Simulation summary

* Ti3Ir2Pt(101) surface (space group P4/mmm), film thickness 11.1 Å: SOGGA density of states within about 0.2 eV of the Fermi energy 0.917 states/eV per atom
* Y3Ag3Si2Ge(10-10) surface (space group P-62m), film thickness 18.1 Å: HSE06 density of states within about 0.2 eV of the Fermi energy 0.108 states/eV per atom
* YScInAl(110) surface (space group F-43m), film thickness 12.5 Å: r2SCAN density of states within about 0.2 eV of the Fermi energy 0.599 states/eV per atom
* Sc6CN2 (space group C2/m): r2SCAN density of states within about 0.2 eV of the Fermi energy 0.578 states/eV per atom
* LuPb2 (space group I4/mmm), (100) surface, 7.7 Å film: vdW-DF2 density of states within about 0.2 eV of the Fermi energy 1.119 states/eV per atom
* BaRhCu2 (space group R3m), (11-20) surface, 4.3 Å film: HSEsol+SOC density of states within about 0.2 eV of the Fermi energy 0.500 states/eV per atom
* Zr2Pd4ZnAl(10-10) surface (space group P-3m1), film thickness 11.1 Å: LDA density of states within about 0.2 eV of the Fermi energy 0.586 states/eV per atom
* Sc2Co2Si (space group C2/c): HSE06 density of states within about 0.2 eV of the Fermi energy 0.578 states/eV per atom
* V (space group Pm-3n), (001) surface, 8.9 Å film: MS-PBEl density of states within about 0.2 eV of the Fermi energy 1.456 states/eV per atom
* TaSn2Se6 (space group C2/m): HSE06+D3(BJ) density of states within about 0.2 eV of the Fermi energy 0.148 states/eV per atom
* LaNi2SnP(100) surface (space group P4/nmm), film thickness 6.4 Å: LDA density of states within about 0.2 eV of the Fermi energy 0.610 states/eV per atom
* Ta2Rh3 (space group Fdd2), (010) surface, 13.1 Å film: HSE06 density of states within about 0.2 eV of the Fermi energy 0.568 states/eV per atom